When a neutral vacant Cu site in Ir4CuGa3 [I4/mmm, no. 139] (supercell size: 32 atoms) is calculated with HSE06, the mean density of states in a window of roughly ±0.4 eV centred on EF is 0.243 states/eV per atom.
We ran vdW-DF2 on HfPdAgAl [F-43m, no. 216] and found that its mean density of states in a window of roughly ±0.4 eV centred on EF is 0.407 states/eV per atom.
When TiPo [P6_3/mmc, no. 194] is calculated with HSE06, the mean density of states in a window of roughly ±0.4 eV centred on EF is 0.556 states/eV per atom.
When Cu2GeSe3 [P31m] is calculated with HSE06, the mean density of states in a window of roughly ±0.4 eV centred on EF is 0.277 states/eV per atom.
When a neutral native Zr interstitial in Zr4CO [Pnc2, no. 30] (supercell size: 24 atoms) is calculated with optPBE-vdW, the mean density of states in a window of roughly ±0.4 eV centred on EF is 0.649 states/eV per atom.
We ran HSE06 on Zr2SbP [P63/mmc] and found that its mean density of states in a window of roughly ±0.4 eV centred on EF is 0.231 states/eV per atom.
When a substitutional P impurity at the S site (site 2 of 4) in Y5S7 [C2/m, no. 12] (1-in-21 replacement) is calculated with OFR2, the mean density of states in a window of roughly ±0.4 eV centred on EF is 0.133 states/eV per atom.
We ran PBEsol on a neutral Sc-on-Ga antisite in Sc2CuGa2 [P4/mbm, no. 127] (supercell size: 30 atoms) and found that its mean density of states in a window of roughly ±0.4 eV centred on EF is 0.633 states/eV per atom.